{"formula": "Pt2SrSbGe", "sg": "P4/nmm, No. 129", "xc": "DFT (r2SCAN)", "density [g/cm³]": 10.36, "mean distance to the nearest neighbour [Å]": 2.718, "lattice constant a [Å]": 4.618, "lattice constant c [Å]": 10.10, "mean distance from the Sb site to its 4 nearest neighbours [Å]": 2.728}
{"formula": "C6H4BClF3AsO2", "sg": "C2/c, No. 15", "xc": "r²SCAN+D3(BJ)", "density [g/cm³]": 1.959, "mean distance to the nearest neighbour [Å]": 1.261, "lattice constant a [Å]": 23.49, "lattice constant b [Å]": 8.719, "lattice constant c [Å]": 9.485, "β of the conventional cell [°]": 92.03}
{"formula": "LiKRbAs", "sg": "P2_1/m, No. 11", "xc": "hybrid DFT (HSE06)", "density [g/cm³]": 2.662, "mean distance to the nearest neighbour [Å]": 2.971, "lattice constant a [Å]": 6.383, "lattice constant b [Å]": 6.082, "lattice constant c [Å]": 6.829, "β of the conventional cell [°]": 103.8}
{"formula": "PbMgSSe", "sg": "R3m", "case": "R3m order with 50% unlike pairs", "xc": "hybrid DFT (HSE06)", "density [g/cm³]": 6.103, "mean distance to the nearest neighbour [Å]": 2.776}
{"formula": "Ag6TaMg", "sg": "P4/mmm, No. 123", "xc": "DFT (PBEsol)", "density [g/cm³]": 10.38, "mean distance to the nearest neighbour [Å]": 2.875, "lattice constant a [Å]": 4.068, "lattice constant c [Å]": 8.244, "mean distance from the Ag site to its 12 nearest neighbours [Å]": 2.889}
{"formula": "ZnCuPtSr", "sg": "R3m, No. 160", "xc": "DFT (r2SCAN)", "density [g/cm³]": 7.971, "mean distance to the nearest neighbour [Å]": 2.640, "lattice constant a [Å]": 4.338, "lattice constant c [Å]": 15.79, "mean distance from the Pt site to its 6 nearest neighbours [Å]": 2.574}
{"formula": "WFeRu6", "sg": "P4/mmm", "xc": "DFT (PBEsol)", "remark": "not the ground state", "density [g/cm³]": 13.13, "mean distance to the nearest neighbour [Å]": 2.615, "lattice constant a [Å]": 5.333, "lattice constant c [Å]": 3.763, "mean distance from the Ru site to its 12 nearest neighbours [Å]": 2.665}
{"formula": "BiCa2SbO6", "sg": "C2/m, No. 12", "xc": "DFT (PBEsol)", "density [g/cm³]": 6.048, "mean distance to the nearest neighbour [Å]": 2.097, "lattice constant a [Å]": 9.906, "lattice constant b [Å]": 5.850, "lattice constant c [Å]": 5.770, "β of the conventional cell [°]": 123.6}
{"formula": "Bi2Mo2O7", "sg": "Fd-3m", "xc": "DFT (r2SCAN)", "density [g/cm³]": 8.287, "mean distance to the nearest neighbour [Å]": 2.096, "lattice constant a [Å]": 10.50, "mean distance from the Mo site to its 6 nearest neighbours [Å]": 2.030}
{"formula": "ZnPt4Cr", "sg": "P4/mmm, No. 123", "xc": "DFT (PBEsol)", "remark": "not the ground state", "density [g/cm³]": 17.73, "mean distance to the nearest neighbour [Å]": 2.625, "lattice constant a [Å]": 2.725, "lattice constant c [Å]": 11.32, "mean distance from the Cr site to its 12 nearest neighbours [Å]": 2.643}
{"formula": "ZnPt6Nb", "sg": "Amm2, No. 38", "xc": "DFT (r2SCAN)", "density [g/cm³]": 18.09, "mean distance to the nearest neighbour [Å]": 2.746, "lattice constant a [Å]": 7.844, "lattice constant b [Å]": 5.581, "lattice constant c [Å]": 16.71}
{"formula": "Zr6Hf2ON", "sg": "Fm-3m, No. 225", "case": "under uniaxial strain of -0.5% in the [110] direction", "xc": "DFT (r2SCAN)", "density [g/cm³]": 8.300, "mean distance to the nearest neighbour [Å]": 2.446, "shortest distance from N to its first shell of neighbours [Å]": 2.253, "longest distance from N to its first shell of neighbours [Å]": 2.262, "mean transverse strain [%]": 0.130}
{"formula": "MoCrV4", "sg": "Cmmm, No. 65", "xc": "DFT (r2SCAN)", "density [g/cm³]": 7.329, "mean distance to the nearest neighbour [Å]": 2.533, "lattice constant a [Å]": 4.329, "lattice constant b [Å]": 12.33, "lattice constant c [Å]": 2.986, "mean distance from the Cr site to its 14 nearest neighbours [Å]": 2.754}
{"formula": "Ir3Ce", "sg": "R-3m, No. 166", "case": "under uniaxial strain of -1.6% in the [11-20] direction", "xc": "DFT (r2SCAN)", "density [g/cm³]": 16.76, "mean transverse strain [%]": 0.588}
{"formula": "SeO2", "sg": "Fm-3m", "experiment": "SeO2 (downeyite, P42/mbc): density = 4.161 g/cm³ (X-ray)", "xc": "rev-vdW-DF2", "density [g/cm³]": 5.639, "mean distance to the nearest neighbour [Å]": 2.198, "lattice constant a [Å]": 5.075, "shortest distance from Se to another atom [Å]": 2.198}
{"formula": "LiNaBi2Te4", "sg": "P2/m", "xc": "DFT (PBEsol)", "density [g/cm³]": 6.552, "mean distance to the nearest neighbour [Å]": 3.101, "lattice constant a [Å]": 7.623, "lattice constant b [Å]": 4.402, "lattice constant c [Å]": 7.667, "β of the conventional cell [°]": 109.3}
{"formula": "CrTi4N5", "sg": "R-3m, No. 166", "xc": "DFT (r2SCAN)", "density [g/cm³]": 5.530, "mean distance to the nearest neighbour [Å]": 2.103, "lattice constant a [Å]": 2.993, "lattice constant c [Å]": 36.39, "mean distance from the Ti site to its 6 nearest neighbours [Å]": 2.118}
{"formula": "HfTiScN", "sg": "P-3m1, No. 164", "xc": "DFT (r2SCAN)", "density [g/cm³]": 7.386, "mean distance to the nearest neighbour [Å]": 2.389, "lattice constant a [Å]": 3.098, "lattice constant c [Å]": 15.44, "mean distance from the Hf site to its 12 nearest neighbours [Å]": 3.151}
{"formula": "Ni4Pt3", "sg": "Immm, No. 71", "case": "AFM, alternating (110) planes", "xc": "DFT (r2SCAN)", "density [g/cm³]": 15.20, "mean distance to the nearest neighbour [Å]": 2.573}
{"formula": "Ir4SiGe", "sg": "Pmn2_1, No. 31", "xc": "DFT (r2SCAN)", "density [g/cm³]": 17.28, "mean distance to the nearest neighbour [Å]": 2.458, "lattice constant a [Å]": 4.030, "lattice constant b [Å]": 5.356, "lattice constant c [Å]": 7.741, "mean distance from the Ir site to its 13 nearest neighbours [Å]": 2.767}
{"formula": "PtCuF6", "sg": "P-31c, No. 163", "xc": "DFT (r2SCAN)", "density [g/cm³]": 6.501, "mean distance to the nearest neighbour [Å]": 1.959, "lattice constant a [Å]": 4.872, "lattice constant c [Å]": 9.259, "mean distance from the Cu site to its 6 nearest neighbours [Å]": 1.990}
{"formula": "RhLiCs2F6", "sg": "Fm-3m, No. 225", "xc": "hybrid DFT (HSE06)", "density [g/cm³]": 5.085, "mean distance to the nearest neighbour [Å]": 2.243, "lattice constant a [Å]": 8.616, "mean distance from the Li site to its 6 nearest neighbours [Å]": 2.304}
{"formula": "Al2Co3Zr", "sg": "P4/mmm, No. 123", "xc": "DFT (PBEsol)", "density [g/cm³]": 7.051, "mean distance to the nearest neighbour [Å]": 2.502, "lattice constant a [Å]": 2.863, "lattice constant c [Å]": 9.250, "mean distance from the Zr site to its 8 nearest neighbours [Å]": 2.712}
{"formula": "Pb2SrTe3", "sg": "P-3m1, No. 164", "xc": "DFT (r2SCAN)", "density [g/cm³]": 6.795, "mean distance to the nearest neighbour [Å]": 3.294, "lattice constant a [Å]": 4.668, "lattice constant c [Å]": 11.46, "mean distance from the Pb site to its 6 nearest neighbours [Å]": 3.286}